Computed values

Calculations on the reaction [C2F3O2]* + Mo(CO)6 → [C2F3O2]Mo(CO)5* + CO at a full inhibitor layer of CF3COOH (bound by CF3COOH + OH* → C2O2F3* + H2O; 3.4 per nm²), less one molecule per cell, on a-SiO2 (4.1 OH/nm²) (1.45 nm² supercell, gas pressure 10 Pa) with transition-state theory on HSE06-D3(BJ)//r2SCAN+rVV10 (remark: not checked against measurements; an unconfirmed saddle; one patch of a glass that a learned potential made; the slab has a lower form; with estimated vibrations) yield a lg(k/s⁻¹) for the reaction starting from the adsorbed state, 250 °C of -1.1. With transition-state theory on optB88-vdW//r2SCAN+rVV10, we obtain for the reaction OH* + PhSH → SPh* + H2O (PhSH = benzenethiol) on a-HfO2 (6.7 OH/nm²) (1.19 nm² supercell, gas pressure 10 Pa) (remark: r2SCAN+rVV10 missed its lab check on sticking probabilities; an approximate top, which may be no true saddle; one patch of a glass that a learned potential made; with estimated vibrations) a lg(k/s⁻¹) for the reaction starting from the adsorbed state, 250 °C of 11.6. Calculations on the reaction Hf(OtBu)4 → Hf(OtBu)3* + OtBu* (Hf(OtBu)4 = tetrakis(tert-butoxo)hafnium) on a-TiO2 (4.1 OH/nm²) (1.46 nm² supercell, gas pressure 10 Pa) with transition-state theory on ωB97M-V//r2SCAN+rVV10 (remark: r2SCAN+rVV10 missed its lab check on sticking probabilities; crowded by its periodic images; one patch of a glass that a learned potential made) yield a lg(k/s⁻¹) for the reaction starting from the adsorbed state, 250 °C of 9.0. With transition-state theory on HSE06-D3(BJ)//r2SCAN+rVV10, we obtain for the reaction N-H* + MoCl5 → N-MoCl4* + HCl at a full inhibitor layer of CF3C2H4SH (bound by CF3C2H4SH + NH2* → C3H4SF3* + NH3; 3.4 per nm²) on amorphous Si3N4 surface with 4.3 NH2 nm⁻² and 4.3 NH nm⁻² (1.16 nm² supercell, gas pressure 10 Pa) (remark: not checked against measurements; from a constrained structure, not a true saddle; its edge-sharing tetrahedra may be unusually reactive; one patch of a glass that a learned potential made; the slab has a lower form; with estimated vibrations) a lg(k/s⁻¹) for the reaction starting from the adsorbed state, 400 °C of 3.0. With transition-state theory on optB88-vdW//r2SCAN+rVV10, we obtain for the reaction Hf(NMe2)4 → Hf(NMe2)3* + NMe2* (Hf(NMe2)4 = tetrakis(dimethylamido)hafnium) at a full inhibitor layer of acetic acid (bound by AcOH → C2H3O2* + ½ H2; 7.4 per nm²), less one molecule per cell, on clean (110) surface of tungsten (1.48 nm² supercell, gas pressure 10 Pa) (remark: not checked against measurements; from a constrained structure, not a true saddle; the inhibitors move aside, over an unknown barrier; with estimated vibrations) a lg(k/s⁻¹) for the reaction starting from the adsorbed state, 250 °C of -30.6. Calculations on the reaction [CH3S]* + Ru(tmm)(CO)3 → [CH3S]Ru(tmm)(CO)2* + CO (Ru(tmm)(CO)3 = tricarbonyl(trimethylenemethane)ruthenium) at a full inhibitor layer of methanethiol (bound by MeSH → CH3S* + ½ H2; 6.3 per nm²), less one molecule per cell, on clean (0001) surface of ruthenium (1.57 nm² supercell, gas pressure 10 Pa) with transition-state theory on optB88-vdW//r2SCAN+rVV10 (remark: not checked against measurements; a spectator ligand has slipped on or left its metal; from a constrained structure, not a true saddle; with estimated vibrations) yield a lg(k/s⁻¹) for the reaction starting from the adsorbed state, 250 °C of 6.9. With transition-state theory on rev-vdW-DF2//r2SCAN+rVV10, we obtain for the reaction O-H* + Mo(NtBu)2(NMe2)2 → O-Mo(NtBu)2(NMe2)* + HNMe2 (Mo(NtBu)2(NMe2)2 = bis(tert-butylimido)bis(dimethylamido)molybdenum) at a full inhibitor layer of aniline (bound by aniline + OH* → C6H6N* + H2O; 4.5 per nm²) on a-Al2O3 (7.2 OH/nm²) (1.11 nm² supercell, gas pressure 10 Pa) (remark: not checked against measurements; a surface atom is drawn up, over an unknown barrier; crowded by its periodic images; from a constrained structure, not a true saddle; one patch of a glass that a learned potential made; the slab has a lower form; with estimated vibrations) a lg(k/s⁻¹) for the reaction starting from the adsorbed state, 250 °C of -94.2. With transition-state theory on rev-vdW-DF2//r2SCAN+rVV10, we obtain for the reaction [C6H6N]* + MoO2Br2 → Br* + [C6H6N]MoO2Br at a full inhibitor layer of aniline (bound by aniline → C6H6N* + ½ H2; 4.5 per nm²) on pristine (100) surface of TiN (1.78 nm² supercell, gas pressure 10 Pa) (remark: not checked against measurements; from a constrained structure, not a true saddle; its electronic state is in doubt; the top may be a constrained point on the way into the layer; with estimated vibrations) a lg(k/s⁻¹) for the reaction starting from the adsorbed state, 400 °C of -5.3. With transition-state theory on optB88-vdW//r2SCAN+rVV10, we obtain for the reaction AlMe2(OiPr) → C5H12AlO* + H* (by C-H scission; AlMe2(OiPr) = isopropoxodimethylaluminium) at a full inhibitor layer of acetic acid (bound by AcOH → C2H3O2* + ½ H2; 6.7 per nm²) on clean (111) surface of copper (1.48 nm² supercell, gas pressure 10 Pa) (remark: not checked against measurements; the inhibitors move aside, over an unknown barrier; with estimated vibrations) a lg(k/s⁻¹) for the reaction starting from the adsorbed state, 250 °C of -4.5. Calculations on the reaction Hf(NMe2)4 → Hf(NMe2)3* + NMe2* (Hf(NMe2)4 = tetrakis(dimethylamido)hafnium) at a full inhibitor layer of acetylacetone (enol) (bound by Hacac + OH* → C5H7O2* + H2O; 2.8 per nm²) on Cu2O(100) with 5.6 bridging OH per nm² (a model of copper's native oxide) (1.43 nm² cell, gas at 10 Pa) with transition-state theory on rev-vdW-DF2//r2SCAN+rVV10 (remark: not checked against measurements; a higher saddle may lie on the way; an unconfirmed saddle; with estimated vibrations) yield a lg(k/s⁻¹) for the reaction starting from the adsorbed state, 250 °C of -22.2.